Calculated properties

Q: What does PBE0-D3(BJ) on r²SCAN+rVV10 geometries give for the reaction As-As + HCl → As-Cl + H-As of one molecule with one As-As bond in As2Se3 (amorphous) (at one 2.53 Å bond picked for a low product, with the attacked As bonded to 2 Se and 1 As, and the leaving As to 1 Se and 2 As at angles of 85° and 95° to the bond) (remark: barely checked against measurements; a learned potential made the glass; probably about 0.2 eV too low, to judge by coupled cluster on molecules)?
A: The transition-state energy relative to the gas-phase molecule and pristine glass is 1.46 eV and the activation barrier ΔE‡ referenced to the molecule's most stable precursor state at the bond is 1.53 eV.

Task: estimate the PBEsol on rescaled r²SCAN geometries result for an unsupported nanowire of diameter 0.44 nm with its axis along [10-10], made of Pd2Al3 in P-3m1, No. 164 (7 atoms/cell, cell formula Al4Pd3) (remark: partly reconstructed from the ideal cut; run without spin, though it may be magnetic).
Answer: DOS at E_F 0.626 states/(eV atom)

Task: estimate the optB88-vdW//rev-vdW-DF2 result for chd adsorbed on Mo/Si-terminated tetragonal MoSi2(110) (chd: 1,3-cyclohexadiene) (remark: the same calculation in rev-vdW-DF2 missed its lab check on binding energies).
Answer: Gibbs free energy change on adsorption (harmonic) at 200 °C and 10 Pa -0.41 eV, Gibbs free energy change on adsorption (harmonic) at 300 °C and 10 Pa -0.12 eV and Gibbs free energy change on adsorption (harmonic) at 400 °C and 10 Pa 0.18 eV

Q: What does B3LYP-D4/C-PCM give for the first transition state in the aqueous oxidation of the Si-H bond of Si(OSiH3)(SiH3)2-H (a cluster model of silicon's native oxide) by H2O2 with NH3 (3 further explicit waters, etchant at 1 mol/L, its parts already together, multistep oxidation; at this point: Si-O forms and H transfer)?
A: The Si–H distance to the leaving group is 1.483 angstrom, the imaginary frequency magnitude is 728 1/cm, the forming Si–O bond distance is 2.579 angstrom and the attack angle relative to the bond to the leaving group is 70 deg.

Q: What does r2SCAN give for the (Va(P)–Mg(Ga)) defect complex in zinc-blende GaP (charge -2, atom: Ga with 3 P at 2.43 to 2.52 Å and 1 Mg at 2.87 Å, 2.0 Å from the defect)?
A: The ground-state Bader charge of Ga is 0.15 e and the shift in the QTAIM atomic charge of Ga from its value in the defect-free crystal is -0.65 e.

Task: estimate the rev-vdW-DF2//r²SCAN+rVV10 result for the reaction O-H* + SiBr4 → O-SiBr3* + HBr (first ligand exchange) on hydroxylated α-Al2O3(0001) with 15.3 bridging OH per nm² (A_cell = 1.37 nm²) (remark: not checked against measurements).
Answer: reactant adsorption energy (negative if bound) -0.49 eV, net energy change from isolated reactants to isolated products -0.32 eV and E(separated products) − E(separated reactants) at the best site found -0.47 eV

Task: estimate the r²SCAN+rVV10 result for (Zn, Zr)-codoped w-AlN with Zn on 8.33% and Zr on 8.33% of cation sites ((0001) film, +1% biaxial strain, one Al40Zn4Zr4N48 SQS, lowest-barrier unconstrained switching path found, 48 f.u.) (remark: not checked against measurements).
Answer: ΔE_sw (switching barrier) 80.6 meV per formula unit

Q: What does CCSD(T)//ωB97X-D3(BJ) give for gas-phase negative ion formation via e⁻ + GaCl2(NC4H8) → GaCl(NC4H8) + Cl⁻ (ligand: pyrrolidino) (remark: not checked against measurements)?
A: The thermochemical threshold E_th(0 K) is 0.87 eV.

Task: estimate the rev-vdW-DF2 result for the reaction Ti(CH3CH(CH3)O)2* → Ti(CH3CH(CH3)O)* + CH3CH(CH3)O* on Si/Ti-terminated C54-TiSi2(131) (axes a < b < c) (remark: this method puts whole depositions too far uphill).
Answer: energy change of the surface reaction, each species adsorbed on its own 0.99 eV

Task: estimate the r²SCAN ΔSCF on r²SCAN+rVV10 geometries result for an O atom (bonded to C and Ru, and to Ru of the surface; O-C 1.29 Å, O-Ru 2.12 Å, O-surface Ru 2.30 Å; one of 2 alike) of intact adsorbed Ru(acac)3 on adsorbate-free Ru (0001) facet (adsorbed at an areal density of 0.63/nm²) (remark: its lab check passed, but had no case like this; partly dissociated, with a bond stretched by over 18%).
Answer: binding energy of the O 1s photoemission line (zero at the Fermi level, calibrated using one measured line) 531.95 eV

Task: estimate the PBEsol on rescaled r²SCAN geometries result for O(i) in Ta2C in P-3m1, No. 164 (another low-energy site, O with 6 Ta and 2 C neighbors, 2.17 Å from the nearest ideal Ta lattice position) (remark: not checked against measurements).
Answer: E − E_ref (no ZPE, ref. = most stable site in r2SCAN, with O adjacent to 4 Ta) -0.18 eV

Q: What does RPBE//rev-vdW-DF2 give for MoO2I2 on the (110) surface of molybdenum precovered with 14.3 zinc atoms per nm² (slab cell with a surface area of 1.12 nm²) (remark: the same calculation in rev-vdW-DF2 missed its lab check on clean surfaces; an adsorbed state may be short-lived; it may split as it lands)?
A: The E_ad (negative = bound) is 0.08 eV and the adsorption energy relative to that on the clean surface (positive = destabilized) is 4.09 eV.

Task: estimate the r2SCAN result for (Ca, Si)-codoped w-GaN with Ca on 8.33% and Si on 8.33% of cation sites (film orientation (0001), 0% biaxial strain, Ga40Ca4Si4N48 simulation cell, one quasi-random structure) (remark: not checked against measurements).
Answer: squared thickness-mode coupling factor k_t² 1.6 %

Q: What does LC-ωPBE-D3(BJ)/SMD//B3LYP-D4 give for HF2⁻-induced rupture of the Si–Si bond in the model silicon cluster SiH3-SiH3 in water (with 6 extra water molecules treated explicitly, 1 mol L⁻¹ etchant, direct pathway involving no adduct) (remark: this method missed its lab check)?
A: The G(reactant complex) − G(separated reactants) at 25 °C is 28.8 kJ/mol, the activation free energy with respect to the isolated reactants at 25 °C (Si–Si scission with Si–F formation and 2 H transfers) is 112.5 kJ/mol and the Gibbs free energy change from the separated reactants to the product complex at 25 °C is -60.9 kJ/mol.

Task: estimate the r²SCAN+rVV10//rev-vdW-DF2 result for the surface reaction Al(N(CH3)2)2(ads) + RuCl2(CO)3(ads) → Al(N(CH3)2)2Cl(ads) + RuCl(CO)3(ads) on Al/Ru-terminated RuAl(110) (remark: the same calculation in rev-vdW-DF2 missed its lab check; the barrier may be too low, as DFT didn't follow the whole path; the slab's lower magnetic state isn't used).
Answer: energy barrier measured from the isolated adsorbed reactants 0.43 eV

Task: estimate the r2SCAN result for an O atom (bonded to 2 In and 1 Zn; 2.88 Å from the defect) at an O vacancy (charge +2; the missing O was bonded to 2 Ga and 1 Zn; nearest metals Ga at 2.0 Å, Zn at 2.1 Å, Zn at 2.7 Å, Ga at 3.2 Å and Ga at 3.2 Å) in amorphous In-Ga-Zn-O (In:Ga:Zn = 2:3:1) (remark: not checked against measurements; a learned potential made the glass; includes a lasting rearrangement of the glass; without the cell's charged background, about 0.2 eV higher per unit of positive charge; with the core hole its sign may differ).
Answer: O 1s XPS binding energy shift (initial-state approximation) referenced to the mean of all O sites in the defect-free film -0.29 eV and initial-state ΔBE(O 1s) vs. the same atom without the defect 0.27 eV

Q: What does HSE06 at r²SCAN's lattice give for N on As's site next to Zn on Ga's site in zinc-blende GaAs in F-43m (charge -1, C3v symmetry, local vibrational mode: the 2nd highest of 2)?
A: The harmonic frequency calculated in the 64-atom host supercell with one k-point is 436 1/cm.

Task: estimate the r²SCAN on HSE06 geometries result for Os(Zr) in monoclinic ZrO2 (defect charge -1, electron spin 1/2, point symmetry ~C1).
Answer: N↑ − N↓ summed over all O atoms 0.18 electrons, N↑ − N↓ summed over all Os atoms 0.80 electrons and N↑ − N↓ summed over all Zr atoms 0.02 electrons

Q: What does HISS give for the In interstitial at the a-SiO2/a-InGaZnO4 interface, structural model 2 (5.1 Å into the amorphous InGaZnO4 from interface 1, bonded to 5 O at charge +3) (remark: one site in one model; shallow levels aren't counted; includes a wider rearrangement of the stack; the defect moves or rebonds away from this site)?
A: The stable charge state q for any E_F in the a-InGaZnO4 gap is 3 e.

Q: What does r²SCAN-D4/SMD//B3LYP-D4 give for the cleavage of the Si–Si bond in the Si cluster model SiF3-SiH(SiH3)2 by HF in water (3 additional explicit H₂O, etchant at 1 mol L⁻¹, alternative pathway (associative) rather than the lowest found) (remark: this method missed its lab check)?
A: The Δ‡G at 25 °C (greatest increase from the reactants or any preceding local minimum) is 81.6 kJ/mol.

Q: What does r2SCAN give for the (Mn(i)–Ga(Si)) defect complex in diamond cubic Si (N↑ − N↓ equivalent to 5 μB at q = +1 and 4 μB at q = 0)?
A: The ΔQ (+1/0) is 1.02 amu^½ Å and the largest atomic displacement between the +1 and 0 charge states is 0.07 angstrom.

Task: estimate the RPBE//rev-vdW-DF2 result for the reaction HCHO* → HCO* + H* on Rh(111) precovered with 11.9 F per nm² (1.01 nm² cell) (remark: an adsorbed state may be short-lived; the barrier may be too high, as the path starts above the reactants' lowest state; only an estimate, as no saddle converged).
Answer: reverse activation energy relative to the separately adsorbed products 0.19 eV

Task: estimate the r2SCAN result for Ta on Al's site in Ru2Al3 in I4/mmm (the lowest of the inequivalent sites).
Answer: net Bader charge of tantalum 1.38 e, local magnetic moment on Ta 0 μ_B, trace of the relaxation volume tensor 5.0 Å³, d_min(Ta-Ru) 2.67 angstrom and d_min(Ta-Al) 2.84 angstrom

Task: estimate the HSE06 on r²SCAN geometries result for an O atom (bonded to 3 In; 2.31 Å from the defect) at an O vacancy (charge +2; the missing O was bonded to 3 In; nearest metals In at 2.3 Å, In at 2.4 Å, In at 2.4 Å, In at 3.2 Å and In at 3.5 Å) in amorphous In-Zn oxide (In:Zn = 5:1) (remark: such values missed their lab check; a learned potential made the glass; the sign means little, as η is near 1).
Answer: ¹⁷O QCC (C_Q) -5.13 MHz